Crystal  Case  Method  d_min(O_molecule–H_inhibitor) [Å]  z(Mo, precursor) − z(top heavy atom, undisturbed layer) [Å]  net charge of the adsorbed molecule by Bader charge analysis [e]
bare TiN(100) slab  Mo(CO)6 adsorbed on a full inhibitor layer of benzotriazole (bound by benzotriazole → C6H4N3* + ½ H2; 5.0 per nm²), less one molecule per cell,, 1.78 nm² cell  r2SCAN+rVV10  2.44  3.5  -0.02